Computed values

a free-standing (001) film of 6 cation layers cut from monoclinic (P21/c) ZrO2 (2×1 cell, bare, doped with 1 Hf for Zr per 54 Å² cell, dopants in the second cation layer) was studied in r2SCAN+rVV10 (remark: not checked against measurements), where its mean effective coordination number of Hf equals 6.8, its mean bond length of Hf equals 2.125 Å, its mean Bader charge of Hf equals 2.64 e and its mean change in the bond vectors far from the dopants equals 0.00 Å.